DFT results

Compound	Space group	Case	Functional	Computed band gap [eV]
YVNi2Sn2	R3m	-	GW (G₀W₀@PBE)	0.60
ScF3	Pm-3m	-3% uniaxial strain along [110], other dimensions held	DFT (PBEsol)	6.33